Computed values

[PBE0-D3(BJ)//ωB97X-D3(BJ)] gaseous Zn(tBu)2, name: bis(tert-butyl)zinc (remark: not checked against measurements; the ion is at best metastable): adiabatic electron affinity = -0.17 eV, anion vertical detachment energy = 0.46 eV
[B2GP-PLYP-D3(BJ)//ωB97X-D3(BJ)] gaseous BS, name: boron monosulfide: adiabatic electron affinity = 2.21 eV
[ωB97M-V//ωB97X-D3(BJ)] gaseous HfCl3(thf), name: trichloro(tetrahydrofuran)hafnium (remark: not checked against measurements): adiabatic electron affinity = 0.73 eV
[ωB97M-V//ωB97X-D3(BJ)] gaseous PH2F, name: fluorophosphine (remark: not checked against measurements; the ion is at best metastable): adiabatic electron affinity = -0.46 eV, anion vertical detachment energy = 0.71 eV
[PBE0-D3(BJ)//ωB97X-D3(BJ)] gaseous OsH, name: osmium monohydride (remark: not checked against measurements; a ground state's spin is unsure): adiabatic electron affinity = 0.92 eV, anion vertical detachment energy = 0.91 eV
[ωB97M-V//ωB97X-D3(BJ)] gaseous CH2CCl (remark: not checked against measurements): adiabatic electron affinity = 1.76 eV
[B2GP-PLYP-D3(BJ)//ωB97X-D3(BJ)] gaseous SnH2Et2, name: diethyldihydridotin (remark: not checked against measurements; the ion is at best metastable): adiabatic electron affinity = -0.71 eV, anion vertical detachment energy = 0.87 eV
[r2SCAN-D4//ωB97X-D3(BJ)] gaseous V(NH2)2, name: diamidovanadium (remark: not checked against measurements; a ground state's spin is unsure; the ion may have a lower form): adiabatic electron affinity = 0.29 eV, anion vertical detachment energy = 0.70 eV
[PBE0-D3(BJ)//ωB97X-D3(BJ)] gaseous C6F6, name: hexafluorobenzene (remark: this method's mean absolute error is over its lab check's limit): adiabatic electron affinity = 0.51 eV
[r2SCAN-D4//ωB97X-D3(BJ)] gaseous GaMe2(nBu), name: butyldimethylgallium (remark: not checked against measurements; the ion is at best metastable): adiabatic electron affinity = 0.03 eV, anion vertical detachment energy = 0.79 eV
[ωB97M-V//ωB97X-D3(BJ)] gaseous SiMe2(acac), name: (acetylacetonato)dimethylsilicon (remark: not checked against measurements): adiabatic electron affinity (the anion is rearranged) = 0.02 eV
[CCSD(T)//ωB97X-D3(BJ)] gaseous VI2, name: vanadium diiodide (remark: not checked against measurements): adiabatic electron affinity = 1.96 eV
[r2SCAN-D4//ωB97X-D3(BJ)] gaseous Hf(NMe2)3, name: tris(dimethylamido)hafnium (remark: not checked against measurements; more diffuse functions might bind the anion more): adiabatic electron affinity = 0.08 eV, anion vertical detachment energy = 0.11 eV
[ωB97M-V//ωB97X-D3(BJ)] gaseous TiCl2(NHMe), name: dichloro(methylamido)titanium (remark: not checked against measurements): adiabatic electron affinity = 1.24 eV
[ωB97M-V//ωB97X-D3(BJ)] gaseous CH3CF(CH2)CH3 (remark: not checked against measurements): adiabatic electron affinity (the anion is in loosely held pieces) = 1.86 eV
[CCSD(T)//ωB97X-D3(BJ)] gaseous TaH2F, name: fluorodihydridotantalum (remark: not checked against measurements; a ground state's spin is unsure): adiabatic electron affinity = 0.68 eV, anion vertical detachment energy = 1.03 eV
[CCSD(T)//ωB97X-D3(BJ)] gaseous Nb(NH2)4, name: tetraamidoniobium (remark: not checked against measurements; a ground state's spin is unsure; the ion is at best metastable): adiabatic electron affinity = -0.28 eV, anion vertical detachment energy = 0.70 eV
[r2SCAN-D4//ωB97X-D3(BJ)] gaseous C2HF3, name: trifluoroethylene (remark: this method's mean absolute error is over its lab check's limit; the ion is at best metastable): adiabatic electron affinity = -0.46 eV
[ωB97M-V//ωB97X-D3(BJ)] gaseous Ir(O2CH)2, name: bis(formato)iridium (remark: not checked against measurements; a ground state's spin is unsure): adiabatic electron affinity = 1.46 eV, anion vertical detachment energy = 1.56 eV
[PBE0-D3(BJ)//ωB97X-D3(BJ)] gaseous TeOCl, name: chlorooxotellurium (remark: this method's mean absolute error is over its lab check's limit; a ground state's spin is unsure): adiabatic electron affinity = 2.12 eV
[ωB97M-V//ωB97X-D3(BJ)] gaseous GaH3(SMe2), name: (dimethyl sulfide)trihydridogallium (remark: not checked against measurements; the ion is at best metastable; a dipole-bound anion wouldn't show in this basis): adiabatic electron affinity (the anion is in loosely held pieces) = -0.19 eV
[CCSD(T)//ωB97X-D3(BJ)] gaseous Si(nPr), name: propylsilicon: adiabatic electron affinity = 0.89 eV
[r2SCAN-D4//ωB97X-D3(BJ)] gaseous GeMe3Br, name: bromotrimethylgermane (remark: not checked against measurements; the ion is at best metastable; a dipole-bound anion wouldn't show in this basis): adiabatic electron affinity (the anion is in loosely held pieces) = -0.09 eV
[ωB97M-V//ωB97X-D3(BJ)] gaseous SeHCl, name: chlorohydridoselenium: adiabatic electron affinity = 1.69 eV